First-principles data

According to r2SCAN meta-GGA, Ba4SbBr5 (C2/m) has an enthalpy of formation of -2.30 eV per atom.
At the GGA-PBEsol level, Ga3BP4 (Pmm2) shows an enthalpy of formation of -0.29 eV per atom.
At the PET-OMAD-S (machine-learned potential) level, IrAsTe (P21/c) shows an enthalpy of formation of -0.39 eV per atom.
At the HSE06 hybrid DFT level, Al3Ga2Zn2 (C2/m) (remark: doubtful: it includes the strain energy of another functional's geometry) shows an enthalpy of formation of 0.05 eV per atom.
According to DFT-LDA, a free-standing 2D crystal of AsMnS4 (C2/m) (1-layer-thick film) (remark: doubtful: it includes the strain energy of another functional's geometry) has an enthalpy of formation of -0.37 eV per atom.
At the r2SCAN meta-GGA level, ordered Zr3Se0.5S1.5 (Amm2) shows an enthalpy of formation of -1.38 eV per atom.
At the PET-MAD-S 1.6 (machine-learned potential) level, ordered Ta0.75Nb0.25Ru3 (Im-3m) shows an enthalpy of formation of -0.18 eV per atom.
At the DFT-LDA level, Hf4N3O2 (Cm) (remark: doubtful: it includes the strain energy of another functional's geometry) shows an enthalpy of formation of -2.73 eV per atom.